Computed values

Formula  Symmetry  System  Functional  Remark  Result
Sc4BiTe2Se  P2/m  I substituting for Se, 1 in 4  DFT (PBEsol)  -  density of states within about 0.4 eV of the Fermi energy 0.598 states/eV per atom
Ti₄CoGe₃  #140  -  SevenNet-0 (machine-learned potential)  without LO-TO splitting  highest-frequency Γ mode without LO–TO splitting 284 1/cm
YScInAl  #99  neutral Sc monovacancy, 32 atoms per supercell  hybrid DFT (HSE06)  -  density of states within about 0.4 eV of the Fermi energy 0.445 states/eV per atom
SrSe3  P-421m  -  mTASK  -  conduction-band effective mass 0.70 mₑ
MnFe₄Co₃  #166  neutral Co monovacancy, 32 atoms per supercell  DFT (r2SCAN)  -  density of states within about 0.4 eV of the Fermi energy 0.515 states/eV per atom; degree of spin polarisation around E_F -36.45 %; net spin magnetisation per cell 75.61 Bohr magnetons; maximum local spin moment 3.414 Bohr magnetons
LaScO₃  #187  neutral Sc on the La site, 45 atoms per supercell, pure elements as reference  DFT (r2SCAN)  -  defect formation enthalpy ΔH_f -0.30 eV
Rb2KP  Cmcm  -  DFT (r2SCAN)  -  calculated electronic band gap 0.39 eV
ZrPt₄Hg₄  #139  -  r2SCAN-L  -  density of states within about 0.4 eV of the Fermi energy 0.624 states/eV per atom
Hf4C3N  P4/mmm  (110) surface, 6.9 Å film  hybrid DFT (HSE06)  -  density of states within about 0.2 eV of the Fermi energy 0.141 states/eV per atom
CuNiV₂O₇  #9  -  OFR2  doubtful  hole effective mass m_h* harmonically averaged over directions 2.124 mₑ
CrMn₂InN  #65  neutral Mn on the Cr site, 30 atoms per supercell, pure elements as reference  SevenNet-0 (machine-learned potential)  -  defect formation enthalpy ΔH_f 0.16 eV
Pt₅ZnAs  #123  neutral Pt self-interstitial, 28 atoms per supercell, pure elements as reference  hybrid DFT (HSE06)  doubtful: it includes the strain energy of another functional's geometry  defect formation enthalpy ΔH_f 2.51 eV
NiGeO3  R-3  (0001) surface, 9.1 Å film  DFT (r2SCAN)  -  surface formation energy 1.01 J/m²
Co₂Pt₆Ni(010) surface  #69  d_slab = 22.5 Å  EAM (force field)  -  surface formation energy 2.52 J/m²
TaNiGe(001) surface  #62  d_slab = 10.7 Å  HSEsol  -  work function 4.34 eV
HfNi₂Te₃(001) surface  #12  d_slab = 21.3 Å  r2SCAN+rVV10  -  surface formation energy 0.60 J/m²